First-principles data

With r2SCAN+rVV10, we obtain for wurtzite ZnO with Na on 8.33% of the cation sites and B on 8.33% of the cation sites (stress-free, one quasi-random Zn40Na4B4O48 cell) a mass density ρ of 5.265 g cm⁻³, an ω_eff,⊥ of the polar phonons (⊥ c) of 388 cm-1 and an effective IR-active phonon frequency for E ∥ c of 368 cm-1. With r2SCAN+rVV10, we obtain for the band of the bend of OH bonded to Hf (one mode per cell) at the reacting site before the step O-H* + HfCl4 → O-HfCl3* + HCl on amorphous HfO2 surface model (OH coverage = 6.7 nm⁻²) (1.2 nm² cell) (remark: not checked against measurements; one small patch, and a learned potential made the glass) an infrared intensity per cell for polarization perpendicular to the surface of 12 km/mol. With r²SCAN, we obtain for the nitrogen–beryllium complex (NB–BeB) in h-boron nitride (at the measured lattice, charge 0, Cs symmetry, atom: the defect's N, with 3 N as neighbours) an Einstein frequency along the stiffest axis (all other atoms fixed) of 1106 cm-1, an Einstein wavenumber along the intermediate principal axis (all other atoms fixed) of 1029 cm-1 and a lowest vibrational wavenumber from the single-atom partial Hessian (all other atoms frozen) of 137 cm-1. Calculations on tetragonal (P42/nmc) Hf0.75Zr0.25O2:Al with Al at a cation-site fraction of 12.5% and compensating V_O at an O-site fraction of 3.12% (stress-free, one quasi-random Hf21Zr7Al4O62 cell) with r²SCAN (remark: the same calculation in r2SCAN+rVV10 missed its lab check; the tetragonal cell is distorted, and is tetragonal only on average) yield a relative energy with respect to the ferroelectric Pca2_1 phase of -39.6 meV per formula unit. Calculations on the argon interstitial (Ar_i) in zinc blende gallium(III) antimonide with r2SCAN+rVV10 with HSE06 band edges (remark: a lower state may be missing) yield a stable dopant charge state q (the only one) of 0.00 e. With PBEsol at r2SCAN's lattice, we obtain for B on Ga's site next to Mn on Ga's site in wurtzite GaN (P63mc) (charge 0, C1 symmetry, local vibrational mode: the highest of 9) (remark: may lie within the host's longitudinal optical band) a harmonic wavenumber of 767 cm-1. Calculations on an O atom (bonded to 1 In, 1 Ga and 1 Zn; 3.79 Å from the defect) at an O vacancy (charge +2; the missing O was bonded to 3 In and 1 Zn; nearest metals In at 2.2 Å, In at 2.4 Å, In at 2.4 Å, Zn at 2.9 Å and Ga at 3.5 Å) in amorphous indium gallium zinc oxide with an atomic ratio of In:Ga:Zn = 2:1:1 with HSE06 on r2SCAN geometries (remark: such values missed their lab check; a learned potential made the glass; includes a lasting rearrangement of the glass) yield a ¹⁷O quadrupolar coupling constant C_Q of 4.64 MHz. With PBEsol ΔSCF on HSE06 geometries, we obtain for a Si atom (bonded to 3 O at 1.61 to 1.65 Å and 1 Si at 2.37 Å; 1.4 Å from the defect's centre; 4.2 Å into the amorphous SiO2 from the interface) at an O vacancy (charge 0; 4.6 Å into the amorphous SiO2 from the interface) in a stack of monoclinic HfO2(001) on amorphous SiO2 (remark: atoms' shifts narrowly missed their lab check; one small model of the interface; the frozen core made Si's shifts 12% too large in test molecules) a Si 2p core-level shift with respect to the mean binding energy in the interior of a-SiO2 without the defect of -0.68 eV, an initial-state part of ΔEB(Si 2p) w.r.t. the mean EB of interior sites in amorphous SiO2 with the defect absent of -0.17 eV and a final-state shift ΔEFS(Si 2p) vs. the mean line inside a-SiO2 without the defect of -0.51 eV. With HSE, we obtain for As-vacancy defect near the interface between HfO2 and GaAs(110) (5.0 Å into the GaAs from interface 1, the upper (110) face of GaAs against HfO2, at a site bonded to 4 Ga) (remark: one site in one model) a total spin moment in charge state +2 of 1 μ_B, a shortest distance between Ga atoms on opposite sides of the vacancy, charge state +2 of 4.16 Å and a largest Hirshfeld atomic magnetic moment, on Ga, in charge state +2 of 0.36 μ_B. With ωB97X-D3(BJ), we obtain for the transition state of the gas-phase oxidative addition CoCp(CO) + HBr → CoHCpBr(CO) (triplet path) a d(Br–H) of the breaking bond of 1.92 Å, a Mayer bond order (MBO) of the Br–H bond being broken of 0.24, an incipient Co–Br bond distance of 2.40 Å, a MBO(Co···Br) for the bond being formed of 0.79, an incipient Co–H bond distance of 1.50 Å and a MBO(Co···H) for the bond being formed of 0.60. Calculations on the gas-phase dissociative ionization e⁻ + NbF5(NCMe) → NbF4(NCMe) + F⁺ + 2 e⁻ (NCMe: acetonitrile) with PBE0-D3(BJ)//ωB97X-D3(BJ) (remark: not checked against measurements) yield a thermodynamic energy threshold E_thr at 0 K of 22.58 eV. Calculations on the reaction 1/2 Cl2(g) → Cl(surface) on Cl/CoSi2(111) (Si-Co-Si trilayer termination) at 8.2 Cl nm⁻², from the clean surface (1.10 nm² cell) with r2SCAN+rVV10 (remark: not checked against measurements) yield a mean ΔE_rxn from zero up to this coverage of -2.37 eV and a mean differential reaction energy over the coverage step from 3.6 per nm² to this coverage of -2.48 eV. Calculations on gaseous Ru(PF3)4 with ωB97X-D3(BJ) yield a permanent electric dipole moment (μ) of 1.68 D. With HSE06-D3(BJ)//r2SCAN+rVV10, we obtain for the etch reaction SnF4(s) + CO(g) → SnF4(CO)(g) of bulk solid SnF4 (I4/mmm) (remark: only r2SCAN+rVV10 has a lab check's verdict) a net reaction energy per atom removed of 1.46 eV. Calculations on Ru(EtCp)2 adsorbed on Al-terminated RuAl(100) precovered with 22.3 Ru per nm² (1.61 nm² cell) with RPBE//rev-vdW-DF2 (remark: the same calculation in rev-vdW-DF2 missed its lab check on clean surfaces; an adsorbate's ring lies on the surface, and has nearly left its metal; it may split as it lands; the search may have missed a lower arrangement of the layer) yield an adsorption energy E_ads (negative = bound) of -2.03 eV. Calculations on the removal of one surface atom as H2O(g) on initially bare α-Al2O3(1-102), after adsorbing 6.6 HF per nm² (1.22 nm² cell) with r2SCAN+rVV10 (remark: not checked against measurements; an upper bound) yield a removal energy at the easiest site found, with any ligands taken from the surface of 2.93 eV.